Simulation summary

Compound & Symmetry & System & Functional & Remark & Result \\
\hline
a-Al2O3 slab with 7.2 surface OH per nm² & - & 1-octanethiol adsorbed, 2.22 nm² cell & ωB97M-V//r2SCAN+rVV10 & not checked against measurements; one patch of a glass that a learned potential made; the slab has a lower form & molecular adsorption energy (negative if bound) -1.38 eV \\
clean Ru(0001) & - & reaction AlCl3 → AlCl2* + Cl* at a full inhibitor layer of aniline (bound by aniline → C6H6N* + ½ H2; 1.9 per nm²), 1.57 nm² cell, gas at 10 Pa & transition-state theory on rev-vdW-DF2//r2SCAN+rVV10 & not checked against measurements; an unconfirmed saddle; with estimated vibrations & Arrhenius activation energy of the reaction from the adsorbed state (250 °C) 0.17 eV; log10 of the rate constant of the reaction from the adsorbed state in s⁻¹ (250 °C) 11.4; log10 of the reverse rate constant in s⁻¹ (250 °C) 2.6; log10 of the reaction probability per collision (250 °C) 0.0 \\
ordered Hf0.5Zr0.5O2 & Pc, monoclinic & point defect Cu_Hf, polar orthorhombic phase, Hf and Zr in alternate (001) planes, charge -2, spin 1/2, about C1 symmetry, nucleus: Zr with 7 O at 2.02 to 2.37 Å, 3.62 Å from the atom with the most spin & PBEsol on HSE06 geometries & not checked against measurements & quadrupole coupling eQVzz/h of ⁹¹Zr 26.2 MHz \\
a-InGaZnO4 & - & Zn atom (bonded to 4 O; 2.96 Å from the defect) at an O vacancy holding two H (charge 0; as two H on metals; the missing O was bonded to 1 In and 2 Ga; nearest metals Ga at 2.0 Å, Ga at 2.0 Å, In at 2.4 Å, Zn at 2.9 Å and Zn at 3.0 Å) & r²SCAN & such values missed their lab check; a learned potential made the glass & quadrupole coupling C_Q of ⁶⁷Zn -25.0 MHz; field-gradient asymmetry η 0.74 \\
gas-phase dissociation BMe3(OH2)⁻ (in loosely held pieces) → BMe2(OH2) + CH3⁻ & - & - & ωB97M-V//ωB97X-D3(BJ) & not checked against measurements; the ion is at best metastable; a dipole-bound anion wouldn't show in this basis & dissociation energy at 0 K 3.65 eV \\
dissociation of adsorbed AlBrI2 into AlBrI* and I* on Al-terminated Al3Ta(110) & - & - & harmonic transition-state theory on RPBE//rev-vdW-DF2 & - & log10 of the forward rate constant in s⁻¹ (200 °C) 9.6; log10 of the forward rate constant in s⁻¹ (300 °C) 10.1; log10 of the forward rate constant in s⁻¹ (400 °C) 10.4; log10 of the backward rate constant in s⁻¹ (300 °C, per site at unit coverages) 11.1; log10 of the reaction probability per collision from the gas (300 °C) 0.0 \\
the gas-phase protolysis HfCl4 + HCOOH → Hf(HCOO)Cl3 + HCl & - & - & transition-state theory with Eckart tunneling on ωB97M-V//ωB97X-D3(BJ) & this method missed its lab check on rates & log10 of the reaction probability per collision (100 °C, high-pressure limit) -5.4; log10 of the reaction probability per collision (200 °C, high-pressure limit) -5.2; log10 of the reaction probability per collision (300 °C, high-pressure limit) -5.0; log10 of the reaction probability per collision (400 °C, high-pressure limit) -4.9 \\
dissociation Al(C2H5)2(acac)* → Al(C2H5)2* + acac* on the Al/Ni-terminated NiAl(110) surface & - & acac: acetylacetonate & harmonic transition-state theory on optB88-vdW//rev-vdW-DF2 & the same calculation in rev-vdW-DF2 missed its lab check on barriers; DFT didn't follow the whole path & log10 of the forward rate constant in s⁻¹ (200 °C) 1.8; log10 of the forward rate constant in s⁻¹ (300 °C) 4.0; log10 of the forward rate constant in s⁻¹ (400 °C) 5.5; log10 of the backward rate constant in s⁻¹ (300 °C, per site at unit coverages) 3.9; log10 of the reaction probability per collision from the gas (300 °C) -7.0 \\